r²SCAN-D4/SMD//B3LYP-D4 gives the aqueous cleavage of the Si-N bond of Si(OPO(OH)2)(OH)2-NHSiH3 (a cluster model of nitride in phosphoric acid) by F⁻ (plus 3 explicit H2O, etchant conc. 1 M, proceeding associatively) (remark: this method missed its lab check; ωB97M-V's Si-N barriers are far below those from measured etch rates) an activation free energy at 25 °C (largest rise from the reactants or any earlier minimum) of 30.3 kJ/mol and a log10 of the Eyring rate constant per bond (s⁻¹) at 25 °C and 1 M etchant of 7.5.
DLPNO-CCSD(T)/CBS//B3LYP-D4 plus ωB97M-V/SMD solvation predicts that the oxidation of SiH2(SiH3)-SiH3 (a cluster analogue of silicon) at its Si-Si linkage by H2O2 plus HF in aqueous media (one-step oxidation by 1 molar preassociated etchant with 3 added explicit waters) (remark: this method missed its lab check) has an activation free energy at 25 °C (largest rise from the reactants or any earlier minimum) of 125.6 kJ/mol and a log10 of the Eyring rate constant per bond (s⁻¹) at 25 °C and 1 M preassociated etchant of -9.2.
DLPNO-CCSD(T)/CBS//B3LYP-D4 plus ωB97M-V/SMD solvation predicts that the aqueous cleavage of the Si-C bond of Si(OH)3-C2H5 (a cluster model of a low-k film, as made or after a plasma) by HF (3 further explicit waters, etchant at 1 mol/L, an alternative to the lowest path found, dissociative path) (remark: this method missed its lab check; a structure keeps a stray imaginary mode) has an activation free energy at 25 °C (largest rise from the reactants or any earlier minimum) of 183.1 kJ/mol.
ωB97M-V/C-PCM//B3LYP-D4 gives Hf–O bond cleavage in Hf(OH)3-OHf(OH)3 (a cluster model of HfO2) by F⁻ in aqueous solution (microsolvated by 3 extra waters, 1 mol/L etchant, metal binds the entering ligand first) (remark: this method missed its lab check; the metal has fewer neighbors than in many solids, so may react far more easily than its film; the metal may hold too few waters; ωB97M-V's barriers on metals are below measured ones; forms with a further bridge, which can be much lower, were left out) an activation free energy at 25 °C (largest rise from the reactants or any earlier minimum) of 71.4 kJ/mol and a log10 of the Eyring rate constant per bond (s⁻¹) at 25 °C and 1 M etchant of 0.3.
r²SCAN-D4/SMD//B3LYP-D4 gives neutral aqueous hydrolysis of GeF3–SiH3 (a cluster mimicking SiGe) at the Ge–Si bond (associative reaction in pure water with 3 more waters included explicitly, alternative to the lowest route found) (remark: this method missed its lab check; ωB97M-V's barriers for Ge and SiGe are far above those from measured etch rates) an activation free energy at 25 °C (largest rise from the reactants or any earlier minimum) of 163.3 kJ/mol.
r²SCAN-D4/SMD//B3LYP-D4 gives the cleavage of the Si–O bond by HF in water for the Si(OSiH3)(OH)2-OH cluster model of SiO2 (3 extra explicit H2O, [etchant] = 1 M, associative alternative to the lowest pathway found) (remark: this method missed its lab check) an activation free energy at 25 °C (largest rise from the reactants or any earlier minimum) of 56.3 kJ/mol.
DLPNO-CCSD(T)/CBS//B3LYP-D4 plus ωB97M-V/SMD solvation predicts that the aqueous cleavage of the Ga-As bond of Ga(OH)2(H2O)-AsH2 (a cluster model of GaAs) by HCl (3 further explicit waters, etchant at 1 mol/L, its parts already together, direct path with no adduct) (remark: this method missed its lab check; a lower path may exist; the metal has fewer neighbors than in many solids, so may react far more easily than its film; the metal may hold too few waters; ωB97M-V's barriers on metals are below measured ones) has a maximum Gibbs energy rise from the reactants or any on- or off-path minimum to a later transition state at 25 °C of 89.4 kJ/mol and a log10 of the Eyring rate constant per bond (s⁻¹) at 25 °C and 1 M preassociated etchant of -2.9.
ωB97M-V/C-PCM//B3LYP-D4 gives HF2⁻-mediated Si–O bond scission in the SiO2 model cluster SiF3-OSi(OSiH3)3 in water (3 extra explicit H2O, [etchant] = 1 M, associative alternative to the lowest pathway found) (remark: this method missed its lab check; rough, as a constrained structure stands in for a saddle) an activation free energy at 25 °C (largest rise from the reactants or any earlier minimum) of 40.0 kJ/mol.